Calculated properties

[r2SCAN+rVV10] bare Mo(110), reaction MoOF4 → MoF4* + O* at a full inhibitor layer of aniline (bound by aniline → C6H6N* + ½ H2; 2.6 per nm²), 1.54 nm² cell (remark: an unconfirmed saddle): shorter of the two Mo-O distances involved in the reaction at the transition state = 2.07 Å, longer reacting Mo-O distance at the transition state = 2.93 Å
[r2SCAN+rVV10//rev-vdW-DF2] SiHCH2CHCH2 adsorbed on the Co/Si termination of CoSi(100) (remark: the same calculation in rev-vdW-DF2 missed its lab check; the slab's lower magnetic state isn't used): formation energy taking CH4(g), SiH4(g) and H2(g) as reference states = 1.15 eV
[transition-state theory on rev-vdW-DF2//r2SCAN+rVV10] β-Si3N4(0001) bearing 6.0 NH2 groups and 6.0 NH groups per nm², reaction N-Hf(NH2)(NMe2)2* + NH3 → N-Hf(NH2)2(NMe2)* + HNMe2 (co-reactant's ligand exchange; following N-H* + Hf(NMe2)4 → N-Hf(NMe2)3* + HNMe2 and then N-Hf(NMe2)3* + NH3 → N-Hf(NH2)(NMe2)2* + HNMe2; the grafted Hf is bonded to one NH and one NH2 of the surface), surface supercell of 1.50 nm² (remark: r2SCAN+rVV10 missed its lab check on barriers; the products lie above the transition state): decadic logarithm of the rate per available site in 1/s, from the gas phase over the barrier, at 1 Torr and 100 °C = -0.2, decadic logarithm of the rate per available site in 1/s, from the gas phase over the barrier, at 1 Torr and 200 °C = 0.3, decadic logarithm of the rate per available site in 1/s, from the gas phase over the barrier, at 1 Torr and 300 °C = 0.7, decadic logarithm of the rate per available site in 1/s, from the gas phase over the barrier, at 1 Torr and 400 °C = 0.9, log k (base 10, s⁻¹) referenced to the adsorbed state, T = 100 °C = 4.8, log k (base 10, s⁻¹) referenced to the adsorbed state, T = 200 °C = 6.6
[HSE06 on r2SCAN geometries] a-InGaZnO (In:Ga:Zn = 1:3:6), O atom (bonded to 4 Zn; 3.75 Å from the defect) at an O vacancy (charge +2; the missing O was bonded to 2 Ga and 2 Zn; nearest metals Zn at 2.4 Å, Ga at 2.4 Å, Zn at 2.5 Å, Ga at 3.0 Å and Zn at 3.1 Å) (remark: such values missed their lab check; a learned potential made the glass): C_Q (e²qQ/h) of ¹⁷O = 2.44 MHz
[r2SCAN] Mg substituting for Mo at the (112)[1-10] symmetric tilt grain boundary in C11b MoSi2, most stable site, one solute atom per 0.82 nm²: nearest Si neighbour distance from the Mg solute = 2.65 Å, nearest Mo neighbour distance from the Mg solute = 3.39 Å, V_Voronoi of the Mg solute = 17.0 Å3
[ωB97M-V//ωB97X-D3(BJ)] Cl⁺ loss from the rearranged gas-phase MoHCl4⁺ ion to give MoHCl3 (remark: not checked against measurements): 0 K dissociation energy = 7.10 eV
[transition-state theory on PBEsol with r2SCAN+rVV10's prefactor] single Cu adatom at a B-type step on Cu(111) with 50% Al in the edge row, at every other site (remark: the same calculation in r2SCAN+rVV10 missed its lab check on barriers; the added element's arrangement is assumed): hopping rate per path for step descent at 25 °C = 19000 s⁻¹, hopping rate per path for step descent at 100 °C = 790000 s⁻¹, hopping rate per path for step descent at 250 °C = 5.6e+07 s⁻¹, hopping rate per path for step descent at 400 °C = 5.9e+08 s⁻¹
[LAK on r2SCAN geometries] amorphous In-Zn-O with In:Zn = 5:1, O atom (bonded to 4 In at 2.15 to 2.24 Å), sample 1, generated by quenching, no defect introduced (remark: such values missed their lab check; a learned potential made the glass): C_Q (e²qQ/h) of ¹⁷O = 2.71 MHz
[transition-state theory on r2SCAN+rVV10] amorphous SiO2 with one OH group to six Si (modelled as Si36O75H6), reaction Si-OH + NH3 → Si-NH2 + H2O of one molecule with one Si-OH bond, at one 1.61 Å bond picked for a low transition state, with the attacked Si bonded to 4 O, and the leaving O to 1 H and 1 Si at an angle of 131° to the bond (remark: not checked against measurements; the glass is a bond-switching model; other bonds change too; the highest of 2 saddles; no tunnelling or back reaction): log10 of the pre-exponential factor in s⁻¹ at 25 °C, including the zero-point contribution = 12.0, lg k at 400 °C (rate constant k in s⁻¹, reactant molecule already beside the bond) = 2.5, log10 of the rate in s⁻¹, normalized per bond, at the equilibrium gas loading for 1 bar and 400 °C = -2.0, log10 of the pre-exponential factor in s⁻¹ at 400 °C, including the zero-point contribution = 11.3, lg k at 900 °C (rate constant k in s⁻¹, reactant molecule already beside the bond) = 6.0, log10 of the rate in s⁻¹, normalized per bond, at the equilibrium gas loading for 1 bar and 900 °C = 0.8
[ωB97X-D3(BJ)] gaseous WPhF5, name: pentafluoro(phenyl)tungsten: zero-point energy EZP = 2.815 eV
[a collision-limit estimate on ωB97M-V//PBE0-D3(BJ)] gas-phase reaction B(vinyl)3 → B(vinyl)2 + vinyl (remark: not checked against measurements): log10 of the upper-bound first-order rate constant (s⁻¹) in the high-pressure limit at 200 °C = -29.8, log10 of the upper-bound first-order rate constant (s⁻¹) in the high-pressure limit at 300 °C = -21.0, log10 of the upper-bound first-order rate constant (s⁻¹) in the high-pressure limit at 400 °C = -14.9
[ωB97X-D3(BJ)] gaseous CF3OCF3⁻, doublet, in loosely held pieces, anion of: bis(trifluoromethyl) ether: max. Hirshfeld spin on any one F atom = 0.10, lowest Hirshfeld spin population among the carbon atoms = 0.01, max. Hirshfeld spin on any one C atom = 0.65, integrated spin density on the O atom (Hirshfeld partitioning) = 0.07